Crystal & System & Theory & Remark & Result \\
\hline
neutral Li atom interacting with a neutral Fe atom in vacuum & ΔE = E$_{pair}$ − ΣE_atom, lowest electronic state identified & scalar-relativistic Hartree-Fock & not checked against measurements & interaction energy ΔE$_{int}$ at 0.3 Å 709.4 eV; interaction energy ΔE$_{int}$ at 0.35 Å 480.7 eV; interaction energy ΔE$_{int}$ at 0.4 Å 338.5 eV; interaction energy ΔE$_{int}$ at 0.45 Å 246.8 eV; interaction energy ΔE$_{int}$ at 0.5 Å 185.4 eV; interaction energy ΔE$_{int}$ at 0.6 Å 110.6 eV \\
a Si dangling bond (backed by two Si and one O) with added SH near the interface of HfO2 on Si(001) & 0.5 Å into the Si from interface 1, the upper (001) face of Si against HfO2 & HSE & one site in one model; the site was built around H, so may be tight; a lower structure may be missing; the passivant also bonds to other atoms; not checked against measurements & passivation reaction energy (negative if exothermic) exchanging atoms with orthorhombic S8 and H2 molecules (Fermi level at mid-gap of Si) -1.57 eV; reaction energy ΔE of defect + H$_{2}$S → passivated defect + 1/2 H$_{2}$ (Fermi level at Si midgap, negative when exothermic) -1.14 eV \\
gaseous AgBr & name: silver monobromide & binary-encounter-Bethe (BEB) theory on Hartree-Fock orbitals with an ωB97M-V threshold & not checked against measurements; its ionization threshold is unsure; Hartree-Fock's electronic state may differ from DFT's & electron-impact TICS at 70 eV 9.81 Å²; electron-impact TICS at 100 eV 9.36 Å²; electron-impact TICS at 200 eV 7.38 Å²; electron-impact TICS at 500 eV 4.39 Å²; electron-impact TICS at 1000 eV 2.69 Å² \\
gas-phase reaction Ru(C2H5)Cp(CO)2 → RuCp(CO)2 + C2H5 & - & ωB97M(2)//PBE0-D3(BJ) & not checked against measurements & reaction enthalpy at 298 K 237.1 kJ/mol \\